Simulation summary

rev-vdW-DF2 run on bare monoclinic WO3(001), ordered monolayer of the phosphonic acid C12H27O3P (R-PO(OH)2 → RPO3H* + H*, R = dodecyl, H* on a surface anion) (remark: this kind of calculation missed its lab check; at one density or more, protons moved, so the layer isn't quite the equation's product) finished: packing density with the lowest energy per molecule (out of 1.84 and 3.69) = 1.84 molecules/nm²
r2SCAN + Boltzmann transport with a constant relaxation time run on Lu5Au2Te2 (Cmce), r2SCAN structure, axes b < c < a (remark: this method missed its lab check on Hall coefficients for a constant mean free path; without dispersion, so weakly bound layers or chains may lie too far apart; so anisotropic that a polycrystal's value can lie far from the mean) finished: ordinary weak-field Hall coefficient at 295 K (negative if electron-like) (field along a) = 4.24 ×10⁻¹⁰ m³/C, ordinary weak-field Hall coefficient at 295 K (negative if electron-like) (field along b) = -11.2 ×10⁻¹⁰ m³/C, ordinary weak-field Hall coefficient at 295 K (negative if electron-like) (field along c) = 8.80 ×10⁻¹⁰ m³/C, ordinary weak-field Hall coefficient at 295 K (negative if electron-like) (averaged over directions) = 0.605 ×10⁻¹⁰ m³/C
HSE06 ΔSCF on r2SCAN geometries run on melt-quenched amorphous InGaZnO4 (quench rate 3 K/ps), Ga atom (with a share of the trapped electrons; neighbours O at 1.84, 1.86 and 1.92 Å; nearest metal In at 2.63 Å; 1.71 Å from the defect) at an O vacancy holding one H (charge -1; as H on metal; the missing O was bonded to 2 In, 1 Ga and 1 Zn; nearest metals Zn at 1.7 Å, Ga at 1.7 Å, In at 2.0 Å, In at 2.3 Å and Zn at 3.2 Å) (remark: not checked against measurements; a learned potential made the glass; it may ionize in a larger cell; metals trap two of the electrons, and in HSE06 such forms are almost never as stable as charge +1; without the cell's charged background, about 0.2 eV higher per unit of positive charge) finished: core-level Ga 2p binding-energy shift (relative to its element's mean in the defect-free film) = -0.51 eV
DFT-r2SCAN run on BN (F-43m), glide on (111) with slip vector 1/2[1-10], shuffle-set slip, 10×10²⁰ conduction electrons per cubic centimeter finished: slip vector length = 2.552 Å
HSE06 (partly with r2SCAN force constants) + T-matrix and Boltzmann transport run on zinc-blende InP (F-43m), Bi on P's site, neutral (remark: the same calculation in r2SCAN missed its lab check) finished: threshold defect concentration (lowering the lattice thermal conductivity at 300 K by 10%) = 5.9e+17 cm⁻³, threshold defect concentration (lowering the lattice thermal conductivity at 300 K by 50%) = 2.6e+19 cm⁻³
r2SCAN+rVV10 run on (11-20) slab in vacuum with 8 cation layers cleaved from bulk wurtzite GaN (space group P6_3mc), clean slab (remark: not checked against measurements) finished: mean bond length of N bound to 3 cations (at the surface) = 1.87 Å, mean Bader charge of N bound to 3 cations (at the surface) = -1.53 e
binary-encounter-Bethe (BEB) theory on Hartree-Fock orbitals with an ωB97M-V threshold run on gaseous InCpMe2, name: (cyclopentadienyl)dimethylindium (remark: not checked against measurements) finished: electron-impact ionization rate coefficient (Maxwellian electrons, kT = 2 eV) = 1.1e-15 m³/s, electron-impact ionization rate coefficient (Maxwellian electrons, kT = 3 eV) = 6.7e-15 m³/s, electron-impact ionization rate coefficient (Maxwellian electrons, kT = 5 eV) = 3.5e-14 m³/s, electron-impact ionization rate coefficient (Maxwellian electrons, kT = 10 eV) = 1.6e-13 m³/s
RPBE ΔSCF on r2SCAN+rVV10 geometries run on bare Mo(110) slab, surface Mo atom (bonded to H and 10 Mo; level with the adsorbate-free surface's top heavy atom; one of 3 alike) beside the adsorbed product of the step NH2* → NH* + H* (earlier: NH2 is adsorbed alone), surface concentration Γ = 0.89 nm⁻² (remark: the product may have lower forms) finished: core-level Mo 3d5/2 binding energy (from the Fermi level, calibrated to one measured line) = 227.71 eV, core-level Mo 3d5/2 binding-energy shift (relative to the substrate's own line) = -0.18 eV
a collision-limit estimate on ωB97M-V//PBE0-D3(BJ) run on gas-phase reaction Cu(hfac)2(PMe3) → Cu(hfac)2 + PMe3, hfac: hexafluoroacetylacetonato (remark: not checked against measurements) finished: log10 of an upper bound on the high-pressure rate constant in s⁻¹ (200 °C) = 8.1, log10 of an upper bound on the high-pressure rate constant in s⁻¹ (300 °C) = 9.8, log10 of an upper bound on the high-pressure rate constant in s⁻¹ (400 °C) = 11.0
DFT-HSE06 run on HfZrO4 (Pc), Ti_Hf, chemically ordered alloy, most stable configuration at every charge state (remark: the supercell may bias an open shell's anisotropy; not checked against measurements) finished: change in formation energy at a hydrostatic volume change of -1.5% (charge -1, Fermi level at the valence band top) = -18 meV, change in formation energy at a hydrostatic volume change of +1.5% (charge -1, Fermi level at the valence band top) = 12 meV, change in formation energy at -2% biaxial strain in the (001) plane (charge -1, Fermi level at the valence band top) = -98 meV, change in formation energy at +2% biaxial strain in the (001) plane (charge -1, Fermi level at the valence band top) = 8 meV, change in formation energy at -1% strain under uniaxial stress along [100] (charge -1, Fermi level at the valence band top) = -36 meV, change in formation energy at +1% strain under uniaxial stress along [100] (charge -1, Fermi level at the valence band top) = 27 meV
r2SCAN+rVV10 run on Si(100)-(2×1) with one OH and one H per dimer, all OH on the same side of the dimer row, reaction O-H* + O-Hf(NEtMe)3* → (O)2Hf(NEtMe)2* + HNEtMe (later ligand exchange; following O-H* + Hf(NEtMe)4 → O-Hf(NEtMe)3* + HNEtMe; the grafted Hf is bonded to one O of the surface), 1.18 nm² simulation cell (remark: may be largely strain) finished: zero-point correction to the reaction energy (to the separated products) = 0.05 eV
DFT-r2SCAN run on amorphous indium gallium zinc oxide with an atomic ratio of In:Ga:Zn = 1:3:6, O atom (bonded to 4 Zn; 3.84 Å from the defect) at interstitial H (charge -1; as a hydroxyl; nearest metals Zn at 2.4 Å, Zn at 2.5 Å, Ga at 2.8 Å, Ga at 2.9 Å and Zn at 2.9 Å) (remark: such values missed their lab check; a learned potential made the glass; it may ionize in a larger cell; metals trap two of the electrons, and in HSE06 such forms are almost never as stable as charge +1) finished: quadrupole coupling C_Q of ¹⁷O = -2.13 MHz, field-gradient asymmetry η = 0.77
DFT-r2SCAN run on 4H-SiC (P6_3mc), P_C-Cl_C complex, 4H polytype, charge -1, C1 symmetry, local vibrational mode: the highest of 2, in a phonon gap (remark: its lab check passed, but had no case like this) finished: isotope shift of the harmonic wavenumber (³⁰Si in place of ²⁸Si at a Si 2.09 Å from the defect's P) = -4.0 cm-1
optB88-vdW//rev-vdW-DF2 run on H adlayer on the mixed Si/Ti-terminated Ti5Si3(0001) surface, periodic surface cell of 1.44 square nanometres (remark: not checked against measurements; its magnetic state may differ from rev-vdW-DF2's; the program warned about an electronic state) finished: mean formation energy per adsorbate (20.8 per nm², against H2(g)) = -0.28 eV
r2SCAN+rVV10 run on free-standing (011) slab of monoclinic (P21/c) ZrO2 with 8 cation layers, double-sided H2O adsorption, 1 per side per 38 Å² cell (remark: not checked against measurements) finished: spacing between cation layers 1 and 2 (counted from the surface, mean of both faces) = 1.426 Å, spacing between cation layers 2 and 3 (counted from the surface, mean of both faces) = 2.207 Å, spacing between cation layers 3 and 4 (counted from the surface, mean of both faces) = 1.532 Å, spacing between cation layers 4 and 5 (counted from the surface, mean of both faces) = 2.165 Å
transition-state theory on ωB97M-V run on gas-phase reaction BH2(nPr) → BH3 + propene (remark: not checked against measurements; the saddle lies below the separated products) finished: log10 of the high-pressure rate constant in s⁻¹ (200 °C) = 2.9, log10 of the high-pressure rate constant in s⁻¹ (300 °C) = 5.2, log10 of the high-pressure rate constant in s⁻¹ (400 °C) = 6.3